DFT results

When a (100)-oriented surface of tetragonal ordered Hg<sub>0.75</sub>Zn<sub>0.25</sub>Se (I-42m) (6.0 Å film) is calculated with DFT-r2SCAN, the E<sub>surf</sub> is 0.46 J m-2.

We ran M05-2X on Cu substituting for Zn (site 3 of 6) in BeZn6S4Te3 (Cm) (1 in 12) (remark: doubtful) and found that its net magnetic moment of the simulation cell (spin only) is 0.000 μB and its maximum atom-resolved spin moment is 0.000 μB.

When the neutral indium self-interstitial in trigonal In<sub>3</sub>Pt<sub>2</sub>RhLa<sub>3</sub> (P31m) (27-atom cell, from the pure elements) is calculated with PET-OMat-S (machine-learned potential) (remark: doubtful: a label or description may not fit the structure that was computed), the formation energy is 2.34 eV.

We ran DFT-PBEsol on rhombohedral W<sub>4</sub>Nb<sub>3</sub> (R-3m) and found that its average DOS within approximately ±0.4 eV of the Fermi level is 0.556 states/eV per atom.

We ran DFT (LDA) on WMo2CrN4 (P3m1) (remark: doubtful: the average over energy may be far from the value at the Fermi level itself, and can even change the other way) and found that its average DOS within approximately ±0.4 eV of the Fermi level is 0.499 states/eV per atom.

When tetragonal LiNaTe (P4/nmm) is calculated with rMS-RPBEl, the reciprocal of the direction-averaged inverse hole effective mass is 0.537 m_e.

When Mo substituting for La in fergusonite LaNbO4 (C2/c) (1 in 4) is calculated with PBEsol+DMFT, the largest screened d-shell local moment in the paramagnetic phase is 2.757 μB and the largest instantaneous d-shell moment m<sub>inst</sub> is 2.927 μB.

When monoclinic V<sub>2</sub>Nb<sub>2</sub>B<sub>3</sub> (C2/m) is calculated with DFT-PBEsol, the Debye temperature from elastic wave velocities is 631.9 K.